Computed values

[r2SCAN+rVV10] free-standing (1̄01) slab of monoclinic (P21/c) ZrO₂ with 8 cation layers, with 1 × (O replaced by NH) on each face per 35 Å² cell (remark: the same calculation in HSE06 missed its lab check; sensitive to the arrangement of H; the k-mesh can miss a band edge): ionisation energy I from bulk Ev (mean of top and bottom faces) = 6.32 eV
[HSE06 on r2SCAN+rVV10 geometries] isolated slab with 6 metal-atom layers built from bulk P42/nmc Hf₀.₅Zr₀.₅O₂ in the (110) orientation, indexed on a 3.6 × 3.6 × 5.2 Å cell, Hf and Zr in alternate planes, with 2 × (O added as a peroxide) on each face per 26 Å² cell (remark: not checked against measurements; it may have no barrier to the lower form; only metastable; the k-mesh can miss a band edge): mean IE of the two faces = 8.86 eV, electron affinity referenced to the mean vacuum level of the two surfaces = 4.55 eV, calculated electronic band gap (counting any surface states) = 4.31 eV
[r2SCAN+rVV10] free-standing (110) slab of monoclinic (P21/c) HfO₂ with 7 cation layers, bare (remark: the same calculation in HSE06 missed its lab check; the k-mesh can miss a band edge): bulk-referenced ionization potential on the side with the higher vacuum level = 6.27 eV, bulk-referenced ionization potential on the side with the lower vacuum level = 6.21 eV
[r2SCAN+rVV10] self-supporting (112)-cut sheet of tetragonal anatase (I41/amd) TiO₂ made up of 6 layers of cations, with 1 H2O taken up on each face per 29 Å² cell (remark: the same calculation in HSE06 missed its lab check; sensitive to the arrangement of H; the k-mesh can miss a band edge): ionisation energy I from bulk Ev (mean of top and bottom faces) = 7.34 eV